First-principles data

Task: estimate the r2SCAN on r2SCAN+rVV10 geometries result for reacted TiI4 (split into I3Ti (on Al and O) and I (on Al)) on bare α-Al2O3(0001) (coverage 0.73 per nm²) (remark: other products may be lower).
Answer: ΔE_vac relative to the adsorbate-free surface 0.55 eV

Task: estimate the ωB97X-D3(BJ) result for the gas-phase reaction Mo(CO)5 + SiH3NHSiH3 → MoH(N(SiH3)2)(CO)5 (second reactant: a molecular model of an imide bridge; surface modeled: silicon nitride).
Answer: first reactant's Hirshfeld charge on molybdenum 0.27 e, R_H–N (reacting bond in reactant 2) 1.01 Å and MBO of the reacting H–N bond in reactant 2 0.91

Q: What does PBE0-D3(BJ)//ωB97X-D3(BJ) give for the gas-phase ion-pair formation e⁻ + GeMe2Br → GeMe2⁺ + Br⁻ + e⁻ (remark: not checked against measurements)?
A: The 0 K thermochemical threshold energy is 7.18 eV.

Q: What does r2SCAN meta-GGA give for an O atom (bonded to 2 In, 1 Ga and 1 Zn; 2.95 Å from the defect) at interstitial H (charge -1; as H on metal; nearest metals Zn at 1.7 Å, Ga at 1.9 Å, Zn at 2.6 Å, Ga at 2.9 Å and In at 3.0 Å) in amorphous In-Ga-Zn oxide (In:Ga:Zn = 1:2:1) (remark: not checked against measurements; a learned potential made the glass; usually not the lowest form at this charge; includes a lasting rearrangement of the glass; without the cell's charged background, about 0.2 eV higher per unit of positive charge; with the core hole its sign may differ)?
A: The initial-state O 1s core-level shift (CLS) from the mean O binding energy in the defect-free film is 0.19 eV and the ΔEB(O 1s, initial state) with respect to the same site in the defect-free cell is -0.11 eV.

Q: What does HISS give for C_Si in alpha-quartz silicon(IV) oxide in P3221, trigonal (net spin 1 μB at charge +1 and 0 μB at charge 0)?
A: The total mass-weighted distortion ΔQ (+1/0) is 6.11 amu^½ Å and the peak atomic displacement for the +1/0 charge-state pair is 0.77 Å.

Q: What does HSE06 on r2SCAN geometries give for an O atom (bonded to 2 In and 1 Ga; 3.87 Å from the defect) at interstitial H (charge -1; as H on metal; nearest metals In at 1.9 Å, In at 2.0 Å, Ga at 2.8 Å, Ga at 3.2 Å and In at 3.4 Å) in amorphous indium-gallium oxide (3:1 In:Ga) (remark: such values missed their lab check; a learned potential made the glass; usually not the lowest form at this charge)?
A: The oxygen-17 quadrupolar coupling C_Q is 5.45 MHz.

Q: What does r2SCAN+rVV10 give for polar orthorhombic (Pca21) Hf0.5Zr0.5O2 with Sr on 3.12% of the cation sites and compensating vacancies on 1.56% of the O sites ((111) film at +3% biaxial strain, one quasi-random Zr16Hf15SrO63 cell)?
A: The effective coordination number of oxygen is 3.2 and the average bond length lav of O is 2.147 Å.

Task: estimate the PBE0-D3(BJ)//ωB97X-D3(BJ) result for the gas-phase dissociative ionization e⁻ + SbH2(OEt) → SbH2⁺ + OEt + 2 e⁻ (remark: not checked against measurements; a structure keeps a stray imaginary mode).
Answer: 0 K thermochemical threshold energy 11.27 eV

Q: What does PBE0-D3(BJ)/SMD//B3LYP-D4 give for the aqueous cleavage of the Si-N bond of SiF3-NHSiH3 (a cluster model of silicon nitride) by H3PO4 (3 further explicit waters, etchant at 1 mol/L, associative path) (remark: this method missed its lab check)?
A: The ΔG(separated reactants → adduct IM3) at 25 °C is -30.2 kJ mol⁻¹, the Gibbs energy of the fourth transition state relative to the separated reactants (Si-N breaks and 3 H transfers, 25 °C) is 11.8 kJ/mol and the Gibbs free energy of the product complex relative to the separated reactants at 25 °C is -43.9 kJ mol⁻¹.

Task: estimate the r2SCAN+rVV10 result for the etch step HCl(g) → Cl (on 1 Al and 2 Ni) + H (on 1 Al and 1 Ni) (HCl breaking its H-Cl bond) on clean NiAl(110) (0.92 nm² cell).
Answer: interatomic Cl-H distance in the activated complex (bond cleaved by the reaction) 1.45 Å and lower limit of the imaginary vibrational frequency at the transition state 296 1/cm

Q: What does r2SCAN+rVV10//rev-vdW-DF2 give for CH3C_ad → CH2C_ad + H_ad on IrSi (011) (Si-terminated, axes b < a < c) (remark: not checked against measurements)?
A: The surface reaction energy ΔE, each adsorbate in its own cell is -0.14 eV.

Task: estimate the r2SCAN meta-GGA result for the (111) coherent twin boundary in indium monoantimonide (InSb) in F-43m, cubic (a rotation twin, under 2% tensile biaxial strain in the plane).
Answer: expansion normal to the fault plane 0.015 Å and electron potential energy discontinuity at the fault, positive if higher on the cation-face side 0.008 eV

Q: What does rev-vdW-DF2//r2SCAN+rVV10 give for the reaction N(surface) + 3/2 Cl2(g) → 3 Cl(surface) + 1/2 N2(g) on AlN(10-10), bare before modification, with each of 1.1 N per nm² replaced by 3 Cl (0.93 nm² cell) (remark: not checked against measurements)?
A: The mean energy change of the reaction on going from zero to this coverage is -6.73 eV.

Q: What does HSE06 hybrid DFT give for C_N in GaAl7N8 in Cm, monoclinic (an ordered alloy, on the 2a site with 3 Al + 1 Ga neighbours at a mean 1.91 Å) (remark: this charge state isn't settled)?
A: The nearest-neighbor C-N distance (charge state +4) is 1.19 Å, the off-center displacement of C (charge state +4) is 2.15 Å, the nearest-neighbor C-Al distance (charge state +1) is 1.97 Å, the off-center displacement of C (charge state +1) is 0.07 Å, the nearest-neighbor C-Al distance (charge state 0) is 1.94 Å and the off-center displacement of C (charge state 0) is 0.04 Å.

Q: What does scalar-relativistic Hartree-Fock give for an isolated neutral Y–W atom pair (lowest electronic state found, relative to the separate atoms) (remark: not checked against measurements; lacks spin-orbit coupling, which matters here)?
A: The E_int at R = 1.1 Å is 145.8 eV, the E_int at R = 1.2 Å is 93.81 eV, the E_int at R = 1.3 Å is 60.74 eV, the E_int at R = 1.4 Å is 39.44 eV, the E_int at R = 1.5 Å is 25.79 eV and the E_int at R = 1.6 Å is 16.62 eV.

Task: estimate the r2SCAN meta-GGA result for an In atom (neighbours O at 2.06, 2.10, 2.12, 2.18, 2.28 and 2.43 Å; nearest metal Ga at 3.15 Å; 4.6 Å from the defect) at an O vacancy (charge +1; the missing O was bonded to 1 In and 2 Ga; nearest metals In at 2.1 Å, Ga at 2.2 Å, Ga at 2.4 Å, Ga at 3.2 Å and In at 3.8 Å) in amorphous In-Ga-Zn oxide (In:Ga:Zn = 3:2:1) (remark: a learned potential made the glass; this form is never the stable one in HSE06).
Answer: integrated s spin density within the atom's PAW sphere 0.002 electrons, p component of the local spin magnetization in the PAW sphere 0.001 electrons and net spin of d character in the atom's projector augmented-wave sphere 0.000 electrons

Q: What does r2SCAN+rVV10 give for the reaction CH3Cl(g) → CH3* + Cl* (dissociative adsorption; CH3 goes to the Si atom and Cl to the C atom) at an atom of a step's edge and the lower terrace's nearest (bare Si and bare C) on otherwise H-passivated 4H-SiC(000-1) surface with bilayer-high steps (2.62 nm² cell) (remark: this method missed its lab check on barriers; a lower path may exist)?
A: The activation barrier from the adsorbed state is 0.62 eV, the energy of the transition state above the separated reactants is -0.06 eV and the Ea,rev is 2.52 eV.

Task: estimate the B2GP-PLYP-D3(BJ)//ωB97X-D3(BJ) result for cleavage of the TiF3(PH3)–F bond in gas-phase TiF4(PH3) (remark: not checked against measurements).
Answer: 0 K bond dissociation energy 5.47 eV

Q: What does r2SCAN+rVV10 give for the reaction [C4H9O3P]* + Ru(tmm)(CO)3 → [C4H9O3P]Ru(tmm)(CO)2* + CO (Ru(tmm)(CO)3 = tricarbonyl(trimethylenemethane)ruthenium) at a full inhibitor layer of butylphosphonic acid (bound by BuPO3H2 → PC4H10O3* + H*; 3.8 per nm²) on clean (001) surface of C54-type TiSi2 (1.57 nm² cell) (remark: not checked against measurements; the slab has a lower form)?
A: The saddle-point energy relative to the isolated reactants is 1.51 eV, the Ea from the adsorbed state is 2.23 eV, the ΔE, separated reactants → adsorbed products is 1.26 eV and the reaction energy between isolated reactants and isolated products is 1.09 eV.

Task: estimate the DFT (PBEsol) result for the antipolar Pbca phase of HfO2 with Sr substituted on 3.12% of the cation sites and 1.56% of the O sites vacant for charge compensation (clamped to the polar phase's (001) plane at -1% biaxial strain, in its own lowest orientation, one quasi-random Hf31SrO63 cell) (remark: not checked against measurements).
Answer: min(apc, bpc, cpc) 4.973 Å, pseudocubic lattice parameter bpc, with apc ≤ bpc ≤ cpc 5.097 Å and max(apc, bpc, cpc) 5.188 Å

Task: estimate the r2SCAN+rVV10 result for the reaction O-H* + SiH3(NiPr2) → O-SiH3* + HNiPr2 (first ligand exchange) on amorphous InGaZnO4 with 6.9 OH per nm² (1.16 nm² cell) (remark: this method missed its lab check on barriers; a higher saddle may lie on the way; one patch of a glass that a learned potential made).
Answer: activation barrier from the adsorbed state 0.54 eV, energy of the transition state above the separated reactants -0.42 eV and effective energy barrier including the desorption step (largest climb from any state to any later state) 0.54 eV

Task: estimate the PBE0-D3(BJ)//ωB97X-D3(BJ) result for gaseous Re(OH)3 (name: trihydroxorhenium) (remark: the singlet is spin-contaminated, so the true gap is probably about twice this).
Answer: relative electronic energy of the singlet (triplet = 0) 0.39 eV

Task: estimate the harmonic transition-state theory on optB88-vdW//rev-vdW-DF2 result for Ta(NH)Br2* → Ta(HBr)NBr* on the N-terminated ε-TaN(10-11) surface (remark: the same calculation in rev-vdW-DF2 missed its lab check on barriers; only an estimate, as no saddle converged).
Answer: log10 of the forward rate coefficient in s⁻¹ at 200 °C -12.5, log10 of the forward rate coefficient in s⁻¹ at 300 °C -7.9, log10 of the forward rate coefficient in s⁻¹ at 400 °C -4.6 and common logarithm of the rate constant of the back reaction in s⁻¹ at 300 °C 10.4

Q: What does PBE0-D3(BJ)//ωB97X-D3(BJ) give for the electron-attachment-induced fragmentation of vapor-phase SI2 into SI⁻ and neutral I (remark: not checked against measurements)?
A: The 0 K thermochemical threshold energy is -0.82 eV.

Q: What does r2SCAN-D4//ωB97X-D3(BJ) give for the gas-phase dissociative electron attachment e⁻ + GeMe2(NMe2) → GeMe(NMe2)⁻ + CH3 (remark: not checked against measurements)?
A: The 0 K thermochemical threshold energy is 1.23 eV.

Task: estimate the HSE06 on r2SCAN geometries result for a Ga atom (bonded to 4 O at 1.83 to 1.89 Å) in a-InGaZnO (In:Ga:Zn = 10:1:1) (defect-free, quenched sample 3) (remark: such values missed their lab check; a learned potential made the glass; the sign means little, as η is near 1).
Answer: ⁷¹Ga quadrupole coupling constant (C_Q) 8.9 MHz

Q: What does r2SCAN-D4//ωB97X-D3(BJ) give for the gas-phase ion-pair formation e⁻ + WCp(NO) → WCp⁺ + NO⁻ + e⁻ (remark: not checked against measurements; a ground state's spin is unsure)?
A: The 0 K thermochemical threshold energy is 10.21 eV.

Task: estimate the PBEsol ΔSCF on r2SCAN geometries result for an O atom (bonded to 3 Hf at 2.01 to 2.29 Å; 4.2 Å into the amorphous HfO2 from the electrode's outer plane) in a stack of TiN(001)/amorphous HfO2/TiN(001) with an excess of 5.2 O atoms nm⁻² (remark: atoms' shifts narrowly missed their lab check; one small model of the interface; the stack has a lower, rebuilt form; the shift's zero is unsure by a few tenths of an eV).
Answer: O 1s binding energy shift relative to the average in amorphous HfO2 at 3 to 5.5 Å from the metal 0.29 eV, initial-state O 1s CLS relative to the average line 3 to 5.5 Å into the amorphous HfO2 from the metal 0.27 eV and final-state part of the O 1s CLS (vs. a-HfO2 mean, 3–5.5 Å from the metal) 0.02 eV

Q: What does r2SCAN-D4//ωB97X-D3(BJ) give for the gas-phase dissociative ionization e⁻ + BMe2(NSi2H6) → BMe2 + NSi2H6⁺ (rearranged) + 2 e⁻ (remark: not checked against measurements)?
A: The 0 K thermochemical threshold energy is 11.39 eV.

Task: estimate the rev-vdW-DF2 result for the (210) surface of Mo3Si in Pm-3n (outer planes as cut: Mo/Mo4Si/Mo/Si at depths of 0.0/0.5/1.1/1.6 Å) (remark: not checked against measurements).
Answer: specific surface energy (at mid-range chemical potentials) 3.18 J/m^2, specific surface energy (Si-poor limit) 3.14 J/m^2 and specific surface energy (Si-rich limit) 3.22 J/m^2

Q: What does r2SCAN meta-GGA give for N interstitial migration in α-aluminium (path: the lowest for long-range travel) (remark: the same calculation in PBEsol missed its lab check)?
A: The ΔP_min, lowest principal value of the transition-state elastic dipole tensor less the orientational average of the ground-state one (P > 0 for expansion) is -4.3 eV, the middle principal value of the elastic dipole difference between the transition state and the orientational average of the ground state, positive for expansion is 0.9 eV and the max. principal value of the migration dipole tensor, transition state minus orientational average of the ground state (> 0 for expansion) is 1.5 eV.

Task: estimate the PBE0-D3(BJ)//ωB97X-D3(BJ) result for the oxidative addition RhCl(PF3)2(g) + CH4(g) → RhH(CH3)Cl(PF3)2(g) (remark: the same calculation in ωB97M-V missed its lab check on activation energies; part of the path wasn't followed, so the barrier may be higher).
Answer: activation enthalpy at 298 K relative to the separated reactants on the singlet surface 53.8 kJ mol⁻¹